Crystal, Symmetry, Method, Remark, Result
Hf2Hg2B3, "R-3m, rhombohedral", r2SCAN, -, magnetic moment 0.00 μB/atom
K2CdOsO6, Fm-3m, r2SCAN, the crystal is unstable, energy to give off O2 1.35 eV per molecule
Ni13Si3, "Im-3m, cubic", r2SCAN, -, density 8.42 g/cm³; energy above competing phases 29 meV/atom; cohesive energy 4.95 eV/atom; states at Fermi level 0.84 per eV per atom
Be2In3Al2Si2N9, Pna21, HSEsol, -, formation energy -0.95 eV/atom
RaThSbS, P4/nmm, r2SCAN+rVV10, -, magnetic moment 0.00 μB/atom
Pt27Cu5(112) slab, "I4/mmm, tetragonal", r2SCAN, -, surface energy 1.70 J/m2
Ni7Zn4Te2, P4mm, r2SCAN, the magnetic order is undecided, largest atomic moment 0.18 μB; magnetisation 0.02 T; size of the spin polarisation at Fermi level 10 %; lead of parallel spins over the best other order -1 meV per magnetic atom
ordered YTe0.5Se0.5, "P63/mmc, hexagonal", r2SCAN+rVV10, -, formation energy -1.85 eV/atom
Hf2Pd4Pt9, P63/mcm, r2SCAN, -, magnetic moment 0.00 μB/atom
CaMgCu2P2, "P-3m1, trigonal", r2SCAN+rVV10, -, magnetic moment 0.00 μB/atom
chalcopyrite CuFeS2, -, r2SCAN, -, magnetic moment 0.00 μB/atom
Hf3As3Te(100) slab, "I-43m, cubic", r2SCAN, "on (100), next to Hf", barrier to splitting gaseous CO2 in r2SCAN 0.44 eV; barrier to splitting adsorbed CO2 in r2SCAN 0.77 eV; transition-state energy for splitting CO2 in r2SCAN 0.44 eV; energy of CO2's fragments side by side in r2SCAN -0.13 eV
Sc3Hf2B4N3, "P63mc, hexagonal", r2SCAN, -, formation energy -1.57 eV/atom
Si3O3(PO4)2, "P-1, triclinic", HSE06, -, computed band gap 7.53 eV
AlTiO3, "P-1, triclinic", r2SCAN+U, -, computed band gap 1.40 eV
K2NiF4-type Ca2GeO4, -, r2SCAN, -, formation energy -2.70 eV/atom